Calculated properties

Calculations on ZrTi3O8 [P-4m2] (-3.6% biaxial strain in the (110) plane, other dimensions held) with rev-vdW-DF2 yield a strain energy per atom of 40.59 meV atom⁻¹ and an average of the two in-plane principal stresses (tension taken as positive) of -15.54 GPa.
With MACE-MPA-0 (machine-learned potential), we obtain for A15 PtMo3 (-1.6% uniaxial strain along [111]) a strain energy per atom of 1.880 meV atom⁻¹ and a uniaxial stress (tension positive) of -2.402 GPa.
With LDA, we obtain for Al3PAs2 [I-4m2, no. 119] (+2.25% uniaxial strain along [100], other dimensions held) a strain energy per atom of 4.744 meV atom⁻¹ and a uniaxial stress (tension positive) of 3.142 GPa.
With PBE, we obtain for Ni3PtSi4 [Pmc21, no. 26] (+3% biaxial strain in the (001) plane, other dimensions held) (remark: doubtful) a strain energy per atom of 23.84 meV atom⁻¹.